Task: estimate the VASP (PBE) result for the InAs/AlGaSb2 heterostructure with a cation-first interface and −1% strain in AlGaSb2 (remark: positive if it keeps its carrier in the second material).
Answer: VB offset 0.372 eV and ΔEc -1.01 eV

Q: What does VASP (LAK) give for the MgZn2CdSe4/Ga3InAs4 heterostructure with a cation-first interface and +1% strain in Ga3InAs4 (remark: positive if it keeps its carrier in the second material)?
A: The VB offset is 1.46 eV and the ΔEc is -0.0281 eV.

Q: What does HSE06 with PBE spin-orbit shift and PBE potential alignment give for Al2Ga2AsSb3 on GaIn3P2As2 at +1% strain, cation first (remark: positive if it keeps its carrier in the second material)?
A: The VB offset is -0.464 eV and the ΔEc is 0.155 eV.

Task: estimate the HSE06 with PBE spin-orbit shift and PBE potential alignment result for the In2PAs/AlGaSb2 heterostructure with a cation-first interface and −1% strain in AlGaSb2 (remark: positive if it keeps its carrier in the second material).
Answer: VB offset 0.525 eV and ΔEc -0.728 eV

Task: estimate the HSE06 with PBE spin-orbit shift and PBE potential alignment result for anion-first AlGa3P4 on +1.2% strained Si (remark: positive if it keeps its carrier in the second material).
Answer: VB offset 0.263 eV and ΔEc 0.949 eV

Q: What does HSE06 with PBE spin-orbit shift and PBE potential alignment give for Al4AsSb3 on GaSb at +0.9% strain, cation first (remark: positive if it keeps its carrier in the second material)?
A: The VB offset is 0.473 eV and the ΔEc is 0.0994 eV.

Task: estimate the HSE06 with PBE spin-orbit shift and PBE potential alignment result for the Al4AsSb3/Ga3InSb4 heterostructure with a cation-first interface and +0% strain in Ga3InSb4 (remark: positive if it keeps its carrier in the second material).
Answer: VB offset 0.407 eV and ΔEc 0.306 eV

Q: What does HSE06 with PBE spin-orbit shift and PBE potential alignment give for AlGaAs2 on GaAs at +0% strain, cation first (remark: positive if it keeps its carrier in the second material)?
A: The VB offset is 0.268 eV and the ΔEc is 0.217 eV.

Task: estimate the VASP (LAK) result for AlGaAs2 on GaInAs2 at −1% strain, cation first (remark: positive if it keeps its carrier in the second material).
Answer: VB offset 0.264 eV and ΔEc 0.458 eV

Task: estimate the HSE06 with PBE spin-orbit shift and PBE potential alignment result for the MgCd3S3Te/InAs heterostructure with a cation-first interface and −2.5% strain in InAs (remark: positive if it keeps its carrier in the second material).
Answer: VB offset 1.55 eV and ΔEc 0.0347 eV

Task: estimate the DFT code (r²SCAN) result for cation-first GaInP2 on +1% strained Ge (remark: positive if it keeps its carrier in the second material).
Answer: VB offset 0.891 eV and ΔEc 0.306 eV

Task: estimate the VASP (PBE) result for MgCdSe2 on In2PAs at −0.5% strain, cation first (remark: positive if it keeps its carrier in the second material).
Answer: VB offset 1.28 eV and ΔEc 0.0648 eV